Calculations on a Zn atom (bonded to 4 O; 2.37 Å from the defect) at interstitial H (charge -1; as a hydroxyl; nearest metals Zn at 2.4 Å, Ga at 2.4 Å, Zn at 2.4 Å, Zn at 2.7 Å and Zn at 2.7 Å) in amorphous Ga-Zn oxide (Ga:Zn = 1:2) with DFT-r2SCAN (remark: not checked against measurements; a learned potential made the glass; metals trap two of the electrons, and in HSE06 such forms are almost never as stable as charge +1; without the cell's charged background, about 0.2 eV higher per unit of positive charge; with the core hole its sign may differ) yield a Zn 1s binding energy shift in the initial-state approximation, relative to the Zn mean in the pristine film of -0.03 eV and an initial-state Zn 1s core-level binding energy shift relative to the same atom in the defect-free structure of -0.26 eV.
Calculations on an O atom (bonded to 1 In and 3 Zn at 1.90 to 2.15 Å) in a-In-Zn-O (cation ratio In:Zn = 1:2) (defect-free, melt-quenched sample 1) with r2SCAN with semicore states (remark: such values missed their lab check; a learned potential made the glass) yield a ¹⁷O NMR quadrupolar coupling parameter C_Q of -2.67 MHz.
Calculations on PO adsorbed on Ru(0001) with rev-vdW-DF2 (remark: this method missed its lab check) yield a ΔEf (vs. H2O(g), PH3(g), H2(g)) of -2.06 eV.
Calculations on the Al vacancy in wurtzite AlN (minimum-energy configuration at every charge state) with DFT-HSE06 (remark: not checked against measurements) yield a (-2/-3) charge transition level above the VBM at -1.5% hydrostatic volume change of 2.871 eV, a (-2/-3) charge transition level above the VBM at +1.5% hydrostatic volume change of 2.820 eV, a CTL (-2/-3) referenced to the valence band edge, -2% in-plane biaxial strain on (001) of 3.206 eV, a CTL (-2/-3) referenced to the valence band edge, +2% in-plane biaxial strain on (001) of 2.507 eV, an ε(-2/-3) − E_VBM for the lowest-energy orientation under [100] uniaxial stress at -1% strain of 2.924 eV and an ε(-2/-3) − E_VBM for the lowest-energy orientation under [100] uniaxial stress at +1% strain of 2.798 eV.
With detailed balance with unit sticking on optB88-vdW//rev-vdW-DF2, we obtain for AlF3 adsorbed on Al/Rh-terminated RhAl(110) (remark: the same calculation in rev-vdW-DF2 missed its lab check on binding energies) a lg(k_des/s⁻¹) at T = 200 °C of -4.8, a lg(k_des/s⁻¹) at T = 300 °C of -1.1 and a lg(k_des/s⁻¹) at T = 400 °C of 1.5.
Calculations on the reaction C3H9Si* + H2O → C3H10OSi + H* at a full inhibitor layer of (dimethylamino)trimethylsilane (bound by SiMe3(NMe2) + H* → SiC3H9* + C2H7N; 2.8 per nm²) on Cu2O(100) with 5.6 bridging OH per nm² (a model of copper's native oxide) (1.43 nm² cell) with r2SCAN+rVV10 yield a H–O bond length of the newly formed bond in the product of 0.97 Å.
With RPBE on rescaled r2SCAN geometries, we obtain for a N interstitial defect in NiAl (#221) (N2 partial pressure of 1 bar, provided no compound precipitates) (remark: not checked against measurements) a common logarithm of the equilibrium N-to-host atom ratio in solid solution at 100 °C of -29.3, a common logarithm of the equilibrium N-to-host atom ratio in solid solution at 400 °C of -18.1 and a common logarithm of the equilibrium N-to-host atom ratio in solid solution at 800 °C of -12.8.
Calculations on a substitutional Fe impurity at the Ga site in zinc-blende GaP (#216) (Δμi = 0 for all elements, relative to the elemental phases) with r2SCAN with HSE06 band edges (remark: not checked against measurements) yield a defect formation energy with EF halfway between the VBM and CBM of 1.42 eV and a ground-state defect charge for EF − EV = Eg/2 of -1 e.
Calculations on H2 adsorbed on a full inhibitor layer of aniline (bound by aniline + OH* → C6H6N* + H2O; 4.2 per nm²) on amorphous HfO2 with 6.7 OH per nm² (1.19 nm² cell, gas at 10 Pa) with transition-state theory on r2SCAN+rVV10 (remark: this method missed its lab check on layers' densities and losses; one patch of a glass that a learned potential made) yield a log10(equilibrium coverage) of the molecularly adsorbed species at 250 °C, as a fraction of sites and with reactions neglected of -9.5.
With transition-state theory on HSE06-D3(BJ)//r2SCAN+rVV10, we obtain for the reaction Cl* + aniline → NHPh* + HCl on Si(100) (2×1) reconstructed surface with every dimer atom capped by one Cl (supercell area 1.18 nm², p_gas = 10 Pa) (remark: r2SCAN+rVV10 missed its lab check on sticking probabilities; the saddle may be that of another motion) an Arrhenius activation energy Ea with the adsorbed state as initial state, T = 250 °C of 0.75 eV, a log10 of the rate constant from the adsorbed state in s⁻¹ at 250 °C of 3.8, a log10 of the reverse rate constant in s⁻¹ at 250 °C of 6.9 and a log10 γ (γ = reaction probability per collision) at 250 °C of -9.6.
Calculations on the reaction CCCC* → 2 C2* on Si-terminated CoSi2(111) with r2SCAN+rVV10//rev-vdW-DF2 (remark: the same calculation in rev-vdW-DF2 missed its lab check; the surface itself rearranges) yield a reaction barrier measured from the adsorbed reactant of 0.83 eV.
Calculations on a defect pair of the Al vacancy and a substitutional Ge impurity at the Al site in α-Al2O3 (charge -1, spin 1/2, about C1 symmetry, nucleus: O with 3 Al at 1.77 to 1.84 Å, 2.7 Å from the atom with the most spin) with DFT-HSE06 yield a ¹⁷O Fermi contact term of -4.66 MHz, an anisotropic ¹⁷O hyperfine coupling constant b (A∥ = a + 2b) of -4.68 MHz, a ¹⁷O NQCC of 3.98 MHz, an asymmetry parameter η of 0.16, a N↑ − N↓ in the atom's Voronoi cell of 0.025 electrons and an atomic s spin population ρs (PAW sphere) of 0.001 electrons.
Calculations on gaseous Ru(acac)2(CO)2 (10 Pa in 100 Pa of N2, acac: acetylacetonate) with unimolecular rate theory on ωB97M-V//PBE0-D3(BJ) (remark: this method missed its lab check on main-group rates) yield a log10(k_max / s⁻¹) for total one-step unimolecular decomposition at 100 °C, with k_max an upper bound of -3.9, a log10(k_max / s⁻¹) for total one-step unimolecular decomposition at 200 °C, with k_max an upper bound of 0.8, a log10(k_max / s⁻¹) for total one-step unimolecular decomposition at 300 °C, with k_max an upper bound of 3.8, a log10(k_max / s⁻¹) for total one-step unimolecular decomposition at 400 °C, with k_max an upper bound of 5.8 and a T at which k_uni,max = 0.01 s⁻¹ (upper bound, all one-step unimolecular decomposition channels) of 135 °C.
With RPBE//rev-vdW-DF2, we obtain for the dissociation of adsorbed COOH into adsorbed CO2 and H on Mo(111) (remark: not checked against measurements) a surface reaction energy ΔE, each adsorbate in its own cell of -1.08 eV.
Calculations on the gas-phase dissociative ionization e⁻ + ZnMe(CH2tBu) → ZnMe + CH2tBu⁺ (rearranged) + 2 e⁻ with r2SCAN-D4//ωB97X-D3(BJ) (remark: not checked against measurements) yield a thermochemical threshold at 0 K of 9.27 eV.
Calculations on SiCl2OCH(CH3)2 on the Si/Ti-terminated (0001) surface of Ti5Si3 with rev-vdW-DF2 (remark: the program warned about an electronic state) yield a shortest O–Ti bond length between adsorbate and surface of 2.20 Å, a shortest Si–Ti bond length between adsorbate and surface of 2.58 Å, a shortest Cl–Ti bond length between adsorbate and surface of 2.73 Å, a C-C bond length of the adsorbed species of 1.52 Å, an adsorbate C–O bond length of 1.47 Å and an adsorbate O–Si bond length of 1.68 Å.
Calculations on a Ga atom (bonded to 4 O at 1.84 to 1.90 Å) in amorphous In-Ga-Zn oxide (In:Ga:Zn = 3:1:1) (defect-free, quenched sample 4) with LAK on r2SCAN geometries (remark: such values missed their lab check; a learned potential made the glass) yield a ⁷¹Ga quadrupolar coupling constant C_Q of -15.1 MHz.
With r2SCAN+rVV10, we obtain for polar orthorhombic (Pca2_1) Hf0.5Zr0.5O2, Y on 3.12% of cation sites, Ga on 3.12% of cation sites, compensating O vacancies on 1.56% of O sites (zero stress, single Hf15Zr15YGaO63 SQS, homogeneous polarization switching via the tetragonal phase) (remark: this method missed its lab check; real films switch at far lower fields) an ideal coercive field from the steepest point of the switching energy profile, forward of 9.2 MV/cm and a theoretical intrinsic coercivity from the steepest slope of the polarization-reversal path, backward of 5.9 MV/cm.
With r2SCAN + a Boltzmann-Landauer line model, we obtain for a polycrystalline C54 TiSi2 interconnect line with a 0.5 nm nonconducting liner (trench twice as deep as wide, 295 K, diffuse walls, grains as long as the conductor is wide) (remark: not checked against measurements; some of the line model's inputs missed their lab checks) a resistance per unit length for a 8 nm wide trench of 4890 Ω/μm, a resistance per unit length for a 10 nm wide trench of 2490 Ω/μm, a resistance per unit length for a 15 nm wide trench of 775 Ω/μm, a resistance per unit length for a 20 nm wide trench of 352 Ω/μm and a resistance per unit length for a 50 nm wide trench of 34.7 Ω/μm.
Calculations on the exchange reaction CoCl2(g) + BH3(g) → CoHCl(g) + BH2Cl(g) with ωB97X-D3(BJ) yield a length of the new cobalt–hydrogen bond in the first reaction product of 1.57 Å, a Co–H Mayer bond order in the first product (new bond) of 0.96 and a partial atomic charge (Hirshfeld) on Co in product 1 of 0.47 e.
With ωB97M-V without VV10//ωB97X-D3(BJ), we obtain for gaseous Al(C5Me5)Me (name: methyl(pentamethylcyclopentadienyl)aluminium) a μ_tot of 1.86 D.
Calculations on Au on a lattice site in diamond-cubic Ge (#227) with DD-RSH-CAM (remark: an unsure finite-size correction; spin-orbit coupling matters here, and is left out; less sure for a partly filled d or f shell; this method missed its lab check) yield a (0/-) level relative to the valence band maximum of 0.32 eV and a (0/-) level's depth below the conduction band minimum of 0.39 eV. In the lab, Ge (Fd-3m) shows a defect level above the valence band of 0.15 eV (for Au, acceptor) and a defect level below the conduction band of 0.04 eV (for Au, acceptor, fourth Au level).
With DFT-r2SCAN, we obtain for an O atom (bonded to 1 Ga and 2 Zn; 3.00 Å from the defect) at an O vacancy holding one H (charge +1; as H on metal; the missing O was bonded to 1 In, 1 Ga and 2 Zn; nearest metals Zn at 2.1 Å, Ga at 2.1 Å, In at 2.1 Å, Zn at 2.3 Å and Zn at 3.3 Å) in amorphous form of InGaZnO4 (remark: not checked against measurements; a learned potential made the glass; without the cell's charged background, about 0.2 eV higher per unit of positive charge; with the core hole its sign may differ) an O 1s binding energy shift in the initial-state approximation, relative to the O mean in the pristine film of -0.39 eV and an initial-state O 1s core-level binding energy shift relative to the same atom in the defect-free structure of 0.15 eV.
With PBE0-D3(BJ), we obtain for gaseous SiH3(iPr-amd) (iPr-amd: N,N'-diisopropylacetamidinato) a molecular dipole of 3.18 D, a HOMO level of -6.26 eV, a theoretical HOMO/LUMO gap, ΔEH-L of 5.91 eV, a zero-point vibrational energy (ZPVE) of 710.4 kJ/mol, an absolute entropy at 298 K (standard state) of 501 J/(mol K) and a harmonic vibrational frequency of the most intense IR band of 1710 cm⁻¹.
Calculations on the gas-phase reaction MoF5(OiPr) → MoF5 + OiPr with a collision-limit estimate on r2SCAN-D4//PBE0-D3(BJ) (remark: not checked against measurements) yield a maximum possible log10 k∞ at 200 °C, k∞ in s⁻¹ of -13.2, a maximum possible log10 k∞ at 300 °C, k∞ in s⁻¹ of -7.4 and a maximum possible log10 k∞ at 400 °C, k∞ in s⁻¹ of -3.3.
Calculations on InGaZnO4 (R3m) with Nb on 11.1% of the In sites (1.4×10²¹ cm⁻³) (crystal with Ga and Zn in separate layers, periodic array of neutral dopants, at the undoped r2SCAN lattice, site symmetry m, no spin-orbit coupling) with LAK on r2SCAN geometries (remark: the same calculation in HSE06 missed its lab check; another form is close in energy, and other methods may prefer it) yield a theoretical shift in bandgap energy from the undoped to the doped crystal (host-like band edges) of 0.019 eV.
With RPBE//rev-vdW-DF2, we obtain for decomposition of adsorbed CHCCHCHCCH to adsorbed CHCCHCHC and adsorbed CH on the W(110) surface (remark: not checked against measurements) a surface reaction energy ΔE, each adsorbate in its own cell of -0.01 eV.
Calculations on a Ga atom (bonded to 4 O at 1.78 to 1.88 Å) in amorphous Ga2O3 (defect-free, quenched sample 3) with DFT-r2SCAN (remark: such values missed their lab check; a learned potential made the glass; the sign means little, as η is near 1) yield a ⁷¹Ga quadrupolar coupling constant C_Q of 17.2 MHz and an electric field gradient asymmetry parameter of 0.90.
Calculations on the gas-phase dissociative electron attachment e⁻ + Ir(NO) → Ir + NO⁻ with ωB97M-V//ωB97X-D3(BJ) (remark: not checked against measurements; unsure, as CCSD(T) disagrees; includes a large, rough spin-orbit shift) yield a thermochemical threshold at 0 K of 2.07 eV.
With vdW-DF2, we obtain for H2O/Ir(111), clean surface (0.98 intact molecules per nm²) a shortest bond from adsorbate O to surface Ir of 2.46 Å.
Calculations on Cr on B's site in zinc-blende BP (F-43m) (charge +1, 2 unpaired electrons, no free-carrier scattering, 1e20 defects/cm³, 300 K, relaxation-time approximation) with PBEsol (partly with r2SCAN force constants) + T-matrix and Boltzmann transport (remark: the same calculation in r2SCAN missed its lab check on dopants that give free carriers; leaves out scattering by the defect's spin or reorientation; from a small supercell, whose images affect the defect strongly) yield a frequency below which phonons contribute 50% of κL of 2.8 THz and a phonon MFP at 50% thermal conductivity accumulation of 490 nm.
Calculations on the gas-phase ion-pair formation e⁻ + ZnH(OtBu) → Zn(OtBu)⁺ + H⁻ + e⁻ with B2GP-PLYP-D3(BJ)//ωB97X-D3(BJ) (remark: not checked against measurements) yield a thermochemical threshold at 0 K of 10.84 eV.